With PBEsol on HSE06 geometries, we obtain for Cd on Ga's site next to Mg on Ga's site in zinc-blende GaP in F-43m (charge -1, spin 1/2, about Cs symmetry, nucleus: P with 3 Ga at 2.33 to 2.35 Å and 1 Mg at 2.48 Å, 3.89 Å from the atom with the most spin) (remark: the isotropic part lacks core polarization; in a test radical the isotropic part was over 25% off the all-electron value) an isotropic ³¹P hyperfine coupling constant of 35.9 MHz and a ³¹P anisotropic hyperfine coupling constant b (A∥ = a + 2b) of 26.2 MHz.